DFT results

According to harmonic transition-state theory on r2SCAN+rVV10//rev-vdW-DF2, CH3CN(a) → CH2CN(a) + H(a) on TiN(100)-N/Ti (remark: the same calculation in rev-vdW-DF2 missed its lab check on barriers) has a log10 k_f(200 °C) in s⁻¹ of 2.7, a log10 k_f(300 °C) in s⁻¹ of 4.3, a log10 k_f(400 °C) in s⁻¹ of 5.4, a log10 of the site-normalized backward rate constant in s⁻¹ at unit coverages, 300 °C of 2.2 and a log10 of the reactive uptake coefficient per gas-surface collision at T = 300 °C of -4.8.

At the harmonic transition-state theory on r2SCAN+rVV10//rev-vdW-DF2 level, the reaction RuCp2* → Ru(Cp)* + (Cp)* on Al-terminated RuAl(100) (remark: the same calculation in rev-vdW-DF2 missed its lab check on barriers; the saddle is mainly another motion than the bond's breaking) shows a log10 k_f(200 °C) in s⁻¹ of -7.5, a log10 k_f(300 °C) in s⁻¹ of -4.1, a log10 k_f(400 °C) in s⁻¹ of -1.8, a log10 of the site-normalized backward rate constant in s⁻¹ at unit coverages, 300 °C of -19.2 and a log10 of the reactive uptake coefficient per gas-surface collision at T = 300 °C of -15.1.

At the harmonic transition-state theory on RPBE//rev-vdW-DF2 level, SiHN(CH3)2(ads) → N(CH3)2(ads) + SiH(ads) on TaSi2(10-12) with Si termination shows a log10 k_f(200 °C) in s⁻¹ of 10.8, a log10 k_f(300 °C) in s⁻¹ of 11.2, a log10 k_f(400 °C) in s⁻¹ of 11.5 and a log10 of the site-normalized backward rate constant in s⁻¹ at unit coverages, 300 °C of 9.0.

At the harmonic transition-state theory on optB88-vdW//rev-vdW-DF2 level, CH3O* → CH3* + O* on the Mo/N-terminated β-Mo2N(001) surface (remark: the same calculation in rev-vdW-DF2 missed its lab check on barriers) shows a log10 k_f(200 °C) in s⁻¹ of -0.7, a log10 k_f(300 °C) in s⁻¹ of 1.7, a log10 k_f(400 °C) in s⁻¹ of 3.4 and a log10 of the site-normalized backward rate constant in s⁻¹ at unit coverages, 300 °C of -4.5.

According to harmonic transition-state theory on optB88-vdW//rev-vdW-DF2, the reaction AlH3(N(CH3)3)* → AlH3* + N(CH3)3* on Mo(110) precovered with 10.7 F per nm² (1.12 nm² cell) (remark: the same calculation in rev-vdW-DF2 missed its lab check on clean surfaces' barriers; the layer rearranges into a higher form than its reference, and a lower one may exist; an adsorbed state may be short-lived; it may split as it lands; the layer has a lower arrangement that the search missed; the barrier may be too high, as the path starts above the reactants' lowest state; only an estimate, as no saddle converged; may be too fast, as any rise to the separated fragments isn't counted) has a log10 k_f(200 °C) in s⁻¹ of -4.8, a log10 k_f(300 °C) in s⁻¹ of -1.6 and a log10 k_f(400 °C) in s⁻¹ of 0.6.

At the harmonic transition-state theory on rev-vdW-DF2 level, the reaction Rh(acac)(cod)* → Rh(cod)* + acac* on Rh(111) precovered with 5.7 NH per nm² (1.57 nm² cell, acac: acetylacetonate, cod: 1,5-cyclooctadiene) (remark: this method missed its lab check on clean surfaces' barriers; may be too fast, as any rise to the separated fragments isn't counted) shows a log10 k_f(200 °C) in s⁻¹ of 1.3, a log10 k_f(300 °C) in s⁻¹ of 3.1, a log10 k_f(400 °C) in s⁻¹ of 4.4 and a decadic logarithm of the reactive sticking coefficient at 300 °C in the absence of blocking by the layer of -4.6.

According to harmonic transition-state theory on rev-vdW-DF2, the reaction cyclo[C(CH3)(NCH3)N(CH3)Si]* → SiC(CH3)(NCH3)2* on Ru(10-11) (remark: this method missed its lab check on barriers; a pose with a barely broken bond is lower; only an estimate, as no saddle converged; further bonds break past the saddle) has a log10 k_f(200 °C) in s⁻¹ of -9.2, a log10 k_f(300 °C) in s⁻¹ of -5.2 and a log10 k_f(400 °C) in s⁻¹ of -2.3.

At the harmonic transition-state theory on rev-vdW-DF2 level, the reaction CCHCHCCHC* → CCHCHC* + CHC* on Ni(111) (remark: this method missed its lab check on barriers; the barrier may be too low, as DFT didn't follow the whole path) shows a log10 k_f(200 °C) in s⁻¹ of 2.0, a log10 k_f(300 °C) in s⁻¹ of 4.0, a log10 k_f(400 °C) in s⁻¹ of 5.4 and a log10 of the site-normalized backward rate constant in s⁻¹ at unit coverages, 300 °C of 4.9.

According to harmonic transition-state theory on RPBE//rev-vdW-DF2, HCHO(a) → CH2(a) + O(a) on IrAl(110)-Al/Ir has a log10 k_f(200 °C) in s⁻¹ of 8.0, a log10 k_f(300 °C) in s⁻¹ of 8.9, a log10 k_f(400 °C) in s⁻¹ of 9.6, a log10 of the site-normalized backward rate constant in s⁻¹ at unit coverages, 300 °C of 5.4 and a log10 of the reactive uptake coefficient per gas-surface collision at T = 300 °C of -4.3.

According to harmonic transition-state theory on optB88-vdW//rev-vdW-DF2, CH3CCHCCH(a) → CH2CCHCCH(a) + H(a) on CoSi(100)-Co/Si (remark: the same calculation in rev-vdW-DF2 missed its lab check on barriers) has a log10 k_f(200 °C) in s⁻¹ of 4.1, a log10 k_f(300 °C) in s⁻¹ of 5.7, a log10 k_f(400 °C) in s⁻¹ of 6.8 and a log10 of the site-normalized backward rate constant in s⁻¹ at unit coverages, 300 °C of 9.7.

According to harmonic transition-state theory on RPBE//rev-vdW-DF2, Al(N(CH3)2)3I* → Al(N(CH3)2)2I* + N(CH3)2* on the Al-terminated Al3Ti(110) surface has a log10 k_f(200 °C) in s⁻¹ of 9.1, a log10 k_f(300 °C) in s⁻¹ of 9.8, a log10 k_f(400 °C) in s⁻¹ of 10.3 and a log10 of the site-normalized backward rate constant in s⁻¹ at unit coverages, 300 °C of -1.3.

According to harmonic transition-state theory on r2SCAN+rVV10//rev-vdW-DF2, *CHCHCHCHC → *CCHCHCHC + *H over Ir(211) (remark: the same calculation in rev-vdW-DF2 missed its lab check on barriers) has a log10 k_f(200 °C) in s⁻¹ of 11.4, a log10 k_f(300 °C) in s⁻¹ of 11.9, a log10 k_f(400 °C) in s⁻¹ of 12.2 and a log10 of the site-normalized backward rate constant in s⁻¹ at unit coverages, 300 °C of 7.6.

At the harmonic transition-state theory on rev-vdW-DF2 level, the reaction SiClF3* → SiF3* + Cl* on Ru/Si-terminated CsCl-type RuSi(110) (remark: this method missed its lab check on barriers) shows a log10 k_f(200 °C) in s⁻¹ of 5.9, a log10 k_f(300 °C) in s⁻¹ of 6.9, a log10 k_f(400 °C) in s⁻¹ of 7.7, a log10 of the site-normalized backward rate constant in s⁻¹ at unit coverages, 300 °C of 0.7 and a log10 of the reactive uptake coefficient per gas-surface collision at T = 300 °C of -6.7.

According to harmonic transition-state theory on r2SCAN+rVV10//rev-vdW-DF2, CH3N(CH3)CH2CHN(CH2)CH2(ads) → CH2CHN(CH2)CH2(ads) + N(CH3)2(ads) on NiSi2(111) with Si termination (remark: the same calculation in rev-vdW-DF2 missed its lab check on barriers) has a log10 k_f(200 °C) in s⁻¹ of 2.9, a log10 k_f(300 °C) in s⁻¹ of 4.6, a log10 k_f(400 °C) in s⁻¹ of 5.8 and a log10 of the site-normalized backward rate constant in s⁻¹ at unit coverages, 300 °C of -5.1.

At the harmonic transition-state theory on optB88-vdW//rev-vdW-DF2 level, the reaction Ti(CH3CH(CH2)CH3)(N(CH3)2)2Cl* + H* → Ti(N(CH3)2)2Cl* + CH3CH(CH3)CH3* on Al-terminated γ-TiAl(110) (remark: the same calculation in rev-vdW-DF2 missed its lab check on barriers) shows a 200 °C forward rate constant per site at unit coverages, log10(k/s⁻¹) of 3.7, a 300 °C forward rate constant per site at unit coverages, log10(k/s⁻¹) of 5.4, a 400 °C forward rate constant per site at unit coverages, log10(k/s⁻¹) of 6.6 and a log10 of the site-normalized backward rate constant in s⁻¹ at unit coverages, 300 °C of -1.9.

According to harmonic transition-state theory on rev-vdW-DF2, the reaction CH2NH* → CH2* + NH* on Al-terminated θ-CuAl2(001) (remark: this method missed its lab check on barriers) has a log10 k_f(200 °C) in s⁻¹ of -0.4, a log10 k_f(300 °C) in s⁻¹ of 2.1, a log10 k_f(400 °C) in s⁻¹ of 3.9, a log10 of the site-normalized backward rate constant in s⁻¹ at unit coverages, 300 °C of -7.3 and a log10 of the reactive uptake coefficient per gas-surface collision at T = 300 °C of 0.0.

According to harmonic transition-state theory on RPBE//rev-vdW-DF2, the reaction CH3CH(CH3)NC(CH3)(O)NCH(CH3)CH3* → CH3CH(CH3)NC(CH3)(O)NC(CH3)CH3* + H* on Co(0001) has a log10 k_f(200 °C) in s⁻¹ of 6.1, a log10 k_f(300 °C) in s⁻¹ of 7.3, a log10 k_f(400 °C) in s⁻¹ of 8.1 and a log10 of the site-normalized backward rate constant in s⁻¹ at unit coverages, 300 °C of 1.1.

According to harmonic transition-state theory on RPBE//rev-vdW-DF2, the reaction MoOCl4* + H* → MoOCl3* + HCl* on Si-terminated Mo3Si(110) (remark: the saddle is only one stage's, and another may be higher; DFT didn't follow the whole path) has a 200 °C forward rate constant per site at unit coverages, log10(k/s⁻¹) of 6.0, a 300 °C forward rate constant per site at unit coverages, log10(k/s⁻¹) of 7.5, a 400 °C forward rate constant per site at unit coverages, log10(k/s⁻¹) of 8.5 and a log10 of the site-normalized backward rate constant in s⁻¹ at unit coverages, 300 °C of 10.7.

According to harmonic transition-state theory on rev-vdW-DF2, WOF4* + SiH3* → WOF3* + SiH3F* on W(110) (remark: this method missed its lab check on barriers) has a 200 °C forward rate constant per site at unit coverages, log10(k/s⁻¹) of 7.3, a 300 °C forward rate constant per site at unit coverages, log10(k/s⁻¹) of 8.3, a 400 °C forward rate constant per site at unit coverages, log10(k/s⁻¹) of 9.1 and a log10 of the site-normalized backward rate constant in s⁻¹ at unit coverages, 300 °C of -1.1.

According to harmonic transition-state theory on RPBE//rev-vdW-DF2, hydrogen transfer from adsorbed Ta(NH3)Cl to the N-terminated ε-TaN(10-11) surface to form adsorbed Ta(NH2)Cl has a log10 k_f(200 °C) in s⁻¹ of 6.3, a log10 k_f(300 °C) in s⁻¹ of 7.3, a log10 k_f(400 °C) in s⁻¹ of 8.0 and a log10 of the site-normalized backward rate constant in s⁻¹ at unit coverages, 300 °C of -4.8.

At the harmonic transition-state theory on rev-vdW-DF2 level, the reaction Ti(N(CH3)2)3* → Ti(N(CH3)2)2* + N(CH3)2* on Si-terminated TiSi(210) (axes b < c < a) (remark: this method missed its lab check on barriers) shows a log10 k_f(200 °C) in s⁻¹ of 4.4, a log10 k_f(300 °C) in s⁻¹ of 6.2, a log10 k_f(400 °C) in s⁻¹ of 7.4 and a log10 of the site-normalized backward rate constant in s⁻¹ at unit coverages, 300 °C of 9.2.

According to harmonic transition-state theory on rev-vdW-DF2, the SiH2I2* → SiHI2* + H* step on the Si-terminated PtSi(011) slab (axes b < a < c) (remark: this method missed its lab check on barriers; the barrier may be too low, as DFT didn't follow the whole path) has a log10 k_f(200 °C) in s⁻¹ of 9.9, a log10 k_f(300 °C) in s⁻¹ of 10.3, a log10 k_f(400 °C) in s⁻¹ of 10.7, a log10 of the site-normalized backward rate constant in s⁻¹ at unit coverages, 300 °C of -1.3 and a log10 of the reactive uptake coefficient per gas-surface collision at T = 300 °C of -1.8.

According to harmonic transition-state theory on optB88-vdW//rev-vdW-DF2, the reaction TiCl4* + Si* → TiCl3* + SiCl* on Si-terminated C54-TiSi2(111) precovered with 8.8 Si per nm² (1.36 nm² cell) (remark: the same calculation in rev-vdW-DF2 missed its lab check on clean surfaces' barriers; the barrier may be too low, as DFT didn't follow the whole path; DFT didn't follow the whole path; may be too fast, as any rise to the separated fragments isn't counted) has a 200 °C forward rate constant per site at unit coverages, log10(k/s⁻¹) of 10.0, a 300 °C forward rate constant per site at unit coverages, log10(k/s⁻¹) of 10.3 and a 400 °C forward rate constant per site at unit coverages, log10(k/s⁻¹) of 10.6.

At the harmonic transition-state theory on RPBE//rev-vdW-DF2 level, the surface reaction CH3N(C)CH2CHNC_ads → CH3N(C)CH2CH_ads + CN_ads at the Al/Co-terminated (110) surface of CoAl shows a log10 k_f(200 °C) in s⁻¹ of 2.7, a log10 k_f(300 °C) in s⁻¹ of 4.5 and a log10 k_f(400 °C) in s⁻¹ of 5.8.

At the harmonic transition-state theory on r2SCAN+rVV10//rev-vdW-DF2 level, the reaction H2O* + Cl* → HCl* + OH* on Si-terminated Mo5Si3(110) (remark: the same calculation in rev-vdW-DF2 missed its lab check on barriers) shows a 200 °C forward rate constant per site at unit coverages, log10(k/s⁻¹) of 4.3, a 300 °C forward rate constant per site at unit coverages, log10(k/s⁻¹) of 5.6, a 400 °C forward rate constant per site at unit coverages, log10(k/s⁻¹) of 6.5 and a log10 of the site-normalized backward rate constant in s⁻¹ at unit coverages, 300 °C of 12.1.

According to harmonic transition-state theory on RPBE//rev-vdW-DF2, cleavage of bromine from surface-bound SiBrI, with SiI and Br both staying adsorbed, on tetragonal MoSi2(112) terminated by silicon has a log10 k_f(200 °C) in s⁻¹ of 10.5, a log10 k_f(300 °C) in s⁻¹ of 10.8 and a log10 k_f(400 °C) in s⁻¹ of 11.0.

At the harmonic transition-state theory on optB88-vdW//rev-vdW-DF2 level, the decomposition of adsorbed Al(CH3CH(CH2)CH3)F to adsorbed AlF and CH3CH(CH2)CH3 on the Al/Rh termination of RhAl(110) (remark: the same calculation in rev-vdW-DF2 missed its lab check on barriers) shows a log10 k_f(200 °C) in s⁻¹ of 6.6, a log10 k_f(300 °C) in s⁻¹ of 7.7, a log10 k_f(400 °C) in s⁻¹ of 8.4 and a log10 of the site-normalized backward rate constant in s⁻¹ at unit coverages, 300 °C of 9.1.

At the harmonic transition-state theory on optB88-vdW//rev-vdW-DF2 level, the reaction Ta(CH3O)2* + H* → Ta(CH3O)* + CH3OH* on Al-terminated Al3Ta(110) (remark: the same calculation in rev-vdW-DF2 missed its lab check on barriers; the saddle is only one stage's, and another may be higher; DFT didn't follow the whole path) shows a 200 °C forward rate constant per site at unit coverages, log10(k/s⁻¹) of -3.9, a 300 °C forward rate constant per site at unit coverages, log10(k/s⁻¹) of -0.8, a 400 °C forward rate constant per site at unit coverages, log10(k/s⁻¹) of 1.4 and a log10 of the site-normalized backward rate constant in s⁻¹ at unit coverages, 300 °C of 9.6.

According to harmonic transition-state theory on r2SCAN+rVV10//rev-vdW-DF2, the surface reaction cyclo[CH2CHCHCHCHCH](ads) → CH2CHCHCHCHCH(ads) on Cu(111) (remark: the same calculation in rev-vdW-DF2 missed its lab check on barriers) has a log10 k_f(200 °C) in s⁻¹ of -4.0, a log10 k_f(300 °C) in s⁻¹ of -1.0, a log10 k_f(400 °C) in s⁻¹ of 1.1 and a decadic logarithm of the backward rate coefficient in s⁻¹ at 300 °C of 3.6.

At the harmonic transition-state theory on r2SCAN+rVV10//rev-vdW-DF2 level, the reaction HfI* + H* → Hf* + HI* on Si-terminated HfSi(210) (axes b < c < a) (remark: the same calculation in rev-vdW-DF2 missed its lab check on barriers; only an estimate, as no saddle converged) shows a 200 °C forward rate constant per site at unit coverages, log10(k/s⁻¹) of -17.3, a 300 °C forward rate constant per site at unit coverages, log10(k/s⁻¹) of -11.9, a 400 °C forward rate constant per site at unit coverages, log10(k/s⁻¹) of -8.1 and a log10 of the site-normalized backward rate constant in s⁻¹ at unit coverages, 300 °C of 9.8.

According to harmonic transition-state theory on optB88-vdW//rev-vdW-DF2, the reaction C2* → 2 C* on Al/Sc-terminated Al3Sc(111) precovered with 13.8 Al per nm² (1.16 nm² cell) (remark: the same calculation in rev-vdW-DF2 missed its lab check on clean surfaces' barriers) has a log10 k_f(200 °C) in s⁻¹ of 9.9, a log10 k_f(300 °C) in s⁻¹ of 10.4, a log10 k_f(400 °C) in s⁻¹ of 10.9 and a log10 of the site-normalized backward rate constant in s⁻¹ at unit coverages, 300 °C of 0.8.

According to harmonic transition-state theory on RPBE//rev-vdW-DF2, the reaction Ni(tmeda)Cl2* → Ni(CH3N(CH3)CH2CHN(CH3)CH3)Cl2* + H* on Al/Ni-terminated NiAl(110) (tmeda: tetramethylethylenediamine) (remark: may be bound too weakly, as this method favours another spin) has a log10 k_f(200 °C) in s⁻¹ of -12.5, a log10 k_f(300 °C) in s⁻¹ of -8.0, a log10 k_f(400 °C) in s⁻¹ of -4.8, a log10 of the site-normalized backward rate constant in s⁻¹ at unit coverages, 300 °C of -6.8 and a log10 of the reactive uptake coefficient per gas-surface collision at T = 300 °C of -24.4.